Simulation summary

Task: estimate the r²SCAN result for manganese trifluoride (Pm-3m).
Answer: largest atomic moment 3.37 μB, magnetisation 0.83 T, size of the spin polarisation at Fermi level 100 % and lead of parallel spins over the best other order 61 meV per magnetic atom
Experiment gives MnF3 (monoclinic, C2/c) an ordered moment of 4 μB (for Mn, 4.2 K).

Q: What does HSE give for SiNF (Pca2_1)?
A: The calculated least direct gap is 7.34 eV.

Q: What does r²SCAN give for Sr8ScAl3Ru4O24 (Pm-3m)?
A: The net moment is 0.00 μB per atom.

Q: What does r²SCAN give for K2Na3B3 (P4/mmm)?
A: The density is 1.21 g/cm³, the energy above competing phases is 70 meV/atom, the cohesive energy is 2.92 eV/atom and the states at Fermi level is 0.31 per eV per atom.

Task: estimate the r2SCAN+rVV10 result for CoBTe3 (P-3).
Answer: density 6.72 g/cm³, energy above competing phases 147 meV/atom, cohesive energy 3.73 eV/atom and states at Fermi level 0.29 per eV per atom

Q: What does r²SCAN give for K2Nb3SbO11 (P1)?
A: The energy of formation is -2.53 eV per atom.

Q: What does HSE give for MnInAlSe4 (I-4)?
A: The calculated least direct gap is 2.58 eV.

Task: estimate the r²SCAN result for CuFeO(AsO4) (C2/c).
Answer: shear modulus 57 GPa and Young's modulus 148 GPa

Task: estimate the r2SCAN+rVV10 result for Cu3Ga2P4 (P3m1).
Answer: volume 16.8 Å³ per atom

Task: estimate the r2SCAN+rVV10 result for SnSi2S6 (Ibam) (ISPIN = 1).
Answer: energy of formation -0.60 eV per atom

Q: What does r2SCAN+rVV10 give for thorium ditelluride (P-3m1)?
A: The volume is 40.0 Å³ per atom.

Task: estimate the r2SCAN+rVV10 result for AlTiSe3 (R3m).
Answer: volume 22.7 Å³ per atom